Compound, Case, Theory, Remark, Result
Cu(111) (clean surface), "reaction [C5H4N]* + Hf(MeCp)2Me(OMe) → Me* + [C5H4N]Hf(MeCp)2(OMe)* (Hf(MeCp)2Me(OMe) = methoxo(methyl)bis(methylcyclopentadienyl)hafnium) at a full inhibitor layer of pyridine (bound by pyridine → C5H4N* + ½ H2; 4.7 per nm²), 1.48 nm² cell, gas at 10 Pa", transition-state theory on rev-vdW-DF2//r2SCAN+rVV10, "not checked against measurements; from a constrained structure, not a true saddle; with estimated vibrations", "Ea(from adsorbed state, 250 °C) in the Arrhenius rate law 5.74 eV; decadic logarithm of the rate coefficient in s⁻¹ for reaction out of the adsorbed state at 250 °C -43.7; log10 of the fraction of impinging molecules that react at 250 °C -57.7"
Ru(0001) (clean surface), "reaction HfCp(NMe2)3 → C11H22HfN3* + H* (by C-H scission; HfCp(NMe2)3 = (cyclopentadienyl)tris(dimethylamido)hafnium) at a full inhibitor layer of C6H6 (bound by C6H6 → C6H6*; 2.5 per nm²), 1.57 nm² cell, gas at 10 Pa", transition-state theory on r2SCAN+rVV10, "not checked against measurements; the inhibitors move aside, over an unknown barrier; with estimated vibrations", "Ea(from adsorbed state, 250 °C) in the Arrhenius rate law 1.60 eV; log10 of the prefactor of the reaction from the adsorbed state in s⁻¹ at 250 °C 8.4; decadic logarithm of the rate coefficient in s⁻¹ for reaction out of the adsorbed state at 250 °C -7.1; log10 of the fraction of impinging molecules that react at 250 °C -19.3"
amorphous Al2O3 with 7.2 OH per nm², "reaction [C6H6N]* + MoOCl4 → Cl* + [C6H6N]MoOCl3 at a full inhibitor layer of aniline (bound by aniline + OH* → C6H6N* + H2O; 4.5 per nm²), less one molecule per cell,, 1.11 nm² cell, gas at 10 Pa", transition-state theory on optB88-vdW//r2SCAN+rVV10, "not checked against measurements; from a constrained structure, not a true saddle; one patch of a glass that a learned potential made; the slab has a lower form; with estimated vibrations", "Ea(from adsorbed state, 400 °C) in the Arrhenius rate law 0.85 eV; decadic logarithm of the rate coefficient in s⁻¹ for reaction out of the adsorbed state at 400 °C 6.9; log10 of the fraction of impinging molecules that react at 400 °C -1.5"
wurtzite-type CoO(0001) surface with a bridging OH coverage of 5.7 nm⁻² (model of the native oxide of Co), "reaction O-H* + Hf(NEtMe)4 → O-Hf(NEtMe)3* + HNEtMe (Hf(NEtMe)4 = tetrakis(ethylmethylamido)hafnium), 1.40 nm² cell, gas at 10 Pa", transition-state theory on optB88-vdW//r2SCAN+rVV10, r2SCAN+rVV10 missed its lab check on sticking probabilities; includes a rearrangement of the surface; this method nearly closes the oxide's gap, "Ea(from adsorbed state, 250 °C) in the Arrhenius rate law 0.07 eV; decadic logarithm of the rate coefficient in s⁻¹ for reaction out of the adsorbed state at 250 °C 12.9"
"disordered RuO2 layer on Ru(0001), with 3.8 OH per nm² (a model of ruthenium's native oxide)", "reaction O-[C4H12NSi]* + MoCl5 → O-MoCl4* + [C4H12NSi]Cl* at a full inhibitor layer of bis(dimethylamino)dimethylsilane (bound by SiMe2(NMe2)2 + H* → SiC4H12N* + C2H7N; 1.9 per nm²), less one molecule per cell,, 1.57 nm² cell, gas at 10 Pa", transition-state theory on r2SCAN+rVV10, "not checked against measurements; a lower path may exist; from a constrained structure, not a true saddle; its electronic state is in doubt; one patch of a glass that a learned potential made; with estimated vibrations", "Ea(from adsorbed state, 400 °C) in the Arrhenius rate law 5.57 eV; log10 of the prefactor of the reaction from the adsorbed state in s⁻¹ at 400 °C 13.2; decadic logarithm of the rate coefficient in s⁻¹ for reaction out of the adsorbed state at 400 °C -28.5"
amorphous HfO2 with 6.7 OH per 100 Å² of surface, "reaction O-H* + MoO2Cl2 → O-MoO2Cl* + HCl, 1.19 nm² cell, gas at 10 Pa", transition-state theory on optB88-vdW//r2SCAN+rVV10, r2SCAN+rVV10 missed its lab check on sticking probabilities; a lower path may exist; one patch of a glass that a learned potential made; with estimated vibrations, "Ea(from adsorbed state, 250 °C) in the Arrhenius rate law 0.66 eV; decadic logarithm of the rate coefficient in s⁻¹ for reaction out of the adsorbed state at 250 °C 7.0; log10 of the backward rate constant (s⁻¹) at 250 °C 11.8; log10 of the fraction of impinging molecules that react at 250 °C 0.0"
amorphous SiO2 with 4.1 OH per 100 Å² of surface, "reaction OH* + Si(nBu)(OH)3 → C4H11O3Si* + H2O (Si(nBu)(OH)3 = butyltrihydroxysilane), 1.45 nm² cell, gas at 10 Pa", transition-state theory on HSE06-D3(BJ)//r2SCAN+rVV10, r2SCAN+rVV10 missed its lab check on sticking probabilities; one patch of a glass that a learned potential made; the adsorbed and transition states count from slightly different forms of the surface; the reference surface relaxed to a lower form; the slab has a lower form; with estimated vibrations, "Ea(from adsorbed state, 250 °C) in the Arrhenius rate law 1.37 eV; decadic logarithm of the rate coefficient in s⁻¹ for reaction out of the adsorbed state at 250 °C 0.2"
a-Si3N4 slab terminated by NH2 (4.3 nm⁻²) and NH (4.3 nm⁻²), "reaction N-H* + Ru(EtCp)2 → N-Ru(EtCp)* + EtCpH (Ru(EtCp)2 = bis(ethylcyclopentadienyl)ruthenium) at a full inhibitor layer of benzoic acid (bound by PhCOOH + NH2* → C7H5O2* + NH3; 4.3 per nm²), less one molecule per cell,, 1.16 nm² cell, gas at 10 Pa", transition-state theory on ωB97M-V//r2SCAN+rVV10, "not checked against measurements; from a constrained structure, not a true saddle; its edge-sharing tetrahedra may be unusually reactive; one patch of a glass that a learned potential made; the slab has a lower form; with estimated vibrations", "Ea(from adsorbed state, 250 °C) in the Arrhenius rate law 5.58 eV; decadic logarithm of the rate coefficient in s⁻¹ for reaction out of the adsorbed state at 250 °C -40.9; log10 of the fraction of impinging molecules that react at 250 °C -50.5"
amorphous TiO2 with 4.1 OH per 100 Å² of surface, "reaction MoO2(acac)2 → MoO2(acac)* + acac* (MoO2(acac)2 = bis(acetylacetonato)dioxomolybdenum), 1.46 nm² cell, gas at 10 Pa", transition-state theory on r2SCAN+rVV10, "this method missed its lab check on sticking probabilities; a higher saddle may lie on the way; a lower, reacted state exists; an unconfirmed saddle; an upper limit; one patch of a glass that a learned potential made", "Ea(from adsorbed state, 250 °C) in the Arrhenius rate law 0.64 eV; log10 of the prefactor of the reaction from the adsorbed state in s⁻¹ at 250 °C 12.1; decadic logarithm of the rate coefficient in s⁻¹ for reaction out of the adsorbed state at 250 °C 5.9; log10 of the backward rate constant (s⁻¹) at 250 °C 3.9; lg(rf / s⁻¹) per site, reverse reaction excluded, T = 250 °C 4.1"
W(110) (clean surface), "reaction Ru(EtCp)2 → C14H17Ru* + H* (by C-H scission; Ru(EtCp)2 = bis(ethylcyclopentadienyl)ruthenium) at a full inhibitor layer of ethanol (bound by EtOH → C2H5O* + ½ H2; 6.7 per nm²), 1.48 nm² cell, gas at 10 Pa", transition-state theory on rev-vdW-DF2//r2SCAN+rVV10, not checked against measurements; an unconfirmed saddle; with estimated vibrations, "Ea(from adsorbed state, 250 °C) in the Arrhenius rate law 1.98 eV; decadic logarithm of the rate coefficient in s⁻¹ for reaction out of the adsorbed state at 250 °C -6.4; log10 of the backward rate constant (s⁻¹) at 250 °C 10.2; log10 of the fraction of impinging molecules that react at 250 °C -20.2"
bare Mo(110), "reaction Mo(NMe2)4 → C8H23MoN4* + H* (by C-H scission; Mo(NMe2)4 = tetrakis(dimethylamido)molybdenum) at a full inhibitor layer of acetic acid (bound by AcOH → C2H3O* + O* + ½ H2; 3.9 per nm²), 1.54 nm² cell, gas at 10 Pa", transition-state theory on r2SCAN+rVV10, "not checked against measurements; an unconfirmed saddle; the adsorbed precursor is ionized, so this holds only at about one per cell; with estimated vibrations", "Ea(from adsorbed state, 250 °C) in the Arrhenius rate law 1.14 eV; log10 of the prefactor of the reaction from the adsorbed state in s⁻¹ at 250 °C 9.4; decadic logarithm of the rate coefficient in s⁻¹ for reaction out of the adsorbed state at 250 °C -1.5"
bare (100) face of TiN, "reaction Ru(EtCp)2 → C14H17Ru* + H* (by C-H scission, on the surface's metal atoms; Ru(EtCp)2 = bis(ethylcyclopentadienyl)ruthenium), 1.16 nm² cell, gas at 10 Pa", transition-state theory on r2SCAN+rVV10, this method missed its lab check on sticking probabilities; crowded by its periodic images; its electronic state is in doubt, "Ea(from adsorbed state, 250 °C) in the Arrhenius rate law 1.24 eV; log10 of the prefactor of the reaction from the adsorbed state in s⁻¹ at 250 °C 13.2; decadic logarithm of the rate coefficient in s⁻¹ for reaction out of the adsorbed state at 250 °C 1.2"
amorphous Ta2O5 with 4.7 OH per nm², "reaction O-H* + Ru(tmm)(CO)3 → O-Ru(CO)3(tmm·H)* (Ru(tmm)(CO)3 = tricarbonyl(trimethylenemethane)ruthenium) at a full inhibitor layer of acetylacetone (enol) (bound by Hacac + OH* → C5H7O2* + H2O; 3.1 per nm²), less one molecule per cell,, 1.27 nm² cell, gas at 10 Pa", transition-state theory on optB88-vdW//r2SCAN+rVV10, not checked against measurements; one patch of a glass that a learned potential made; the slab has a lower form; with estimated vibrations, "Ea(from adsorbed state, 250 °C) in the Arrhenius rate law 1.10 eV; decadic logarithm of the rate coefficient in s⁻¹ for reaction out of the adsorbed state at 250 °C 1.5; log10 of the backward rate constant (s⁻¹) at 250 °C 5.4; lg(rf / s⁻¹) per site, reverse reaction excluded, T = 250 °C -2.6"
Cu2O(100) slab with 5.6 bridge-bonded OH per nm² (native Cu oxide model), "reaction O-H* + MoCl5 → O-MoCl4* + HCl at a full inhibitor layer of bis(dimethylamino)dimethylsilane (bound by SiMe2(NMe2)2 + H* → SiC4H12N* + C2H7N; 1.4 per nm²), 1.43 nm² cell, gas at 10 Pa", transition-state theory on optB88-vdW//r2SCAN+rVV10, not checked against measurements; an unconfirmed saddle; with estimated vibrations, "Ea(from adsorbed state, 400 °C) in the Arrhenius rate law 0.74 eV; decadic logarithm of the rate coefficient in s⁻¹ for reaction out of the adsorbed state at 400 °C 7.7; log10 of the backward rate constant (s⁻¹) at 400 °C 6.5; log10 of the fraction of impinging molecules that react at 400 °C 0.0"